Calculated properties

Task: estimate the r2SCAN result for a neutral phosphorus-site vacancy (V_P) in NbSiP (P4/nmm, #129) (24-atom cell, from the pure elements) (remark: doubtful: it includes the strain energy of another functional's geometry).
Answer: ΔE_f 2.38 eV

Task: estimate the LDA result for a neutral Pd interstitial in Ta2PdS6 (C2/m) (27-atom cell, from the pure elements) (remark: doubtful: it includes the strain energy of another functional's geometry).
Answer: ΔE_f -0.25 eV

Task: estimate the SCAN result for a neutral silicon-on-cobalt antisite (Si_Co) (6-fold site) in Zr4Co7Si6 (Im-3m, #229) (34-atom cell, from the pure elements) (remark: doubtful: it includes the strain energy of another functional's geometry).
Answer: ΔE_f 3.02 eV

Task: estimate the PBEsol result for a neutral carbon-site vacancy (V_C) (next to 6 Ta) in ZrTa3C4 (Pm-3m, #221) (32-atom cell, from the pure elements).
Answer: ΔE_f 0.28 eV